First-principles data

indium phosphide (F-43m), indium recoil atom, bonded to 4 P, 144-atom cell at 0 K, kicked about 3° off [-1-1-1], 68° from pointing at a bonded neighbour, on a line that passes 2.2 Å from the P atom 4.4 Å ahead, one trajectory after a recoil of 10.9 eV | r2SCAN molecular dynamics (remark: may be off, as a trajectory didn't conserve energy well) | E_pot(t = 75.08 fs) − E_pot(perfect crystal): 5.95 eV | E_pot(t = 110.77 fs) − E_pot(perfect crystal): 6.75 eV | E_pot(t = 168.17 fs) − E_pot(perfect crystal): 7.69 eV | E_pot(t = 251.65 fs) − E_pot(perfect crystal): 9.15 eV | E_pot(t = 371.65 fs) − E_pot(perfect crystal): 7.18 eV | E_pot(t = 559.49 fs) − E_pot(perfect crystal): 7.16 eV
disilicon dinitride oxide, nitrogen recoil atom, sinoite structure, axes c < b < a, bonded to 3 Si, 200-atom cell at 0 K, kicked about 3° off [010], 26° from pointing at a bonded neighbour, on a line that passes 0.6 Å from the N atom 2.8 Å ahead, one trajectory after a recoil of 27.1 eV | PBEsol on r2SCAN geometries (remark: not checked against measurements) | excess potential energy ΔE_pot over the pristine lattice at the trajectory's highest-energy snapshot: 19.14 eV